Calculations on MgCdSn2P4 in I-4 with r²SCAN yield a r2SCAN high-frequency relative permittivity of 9.04.